Ru$_2$Al$_3$ (#139) by rev-vdW-DF2 => formation energy per atom -0.7 eV per atom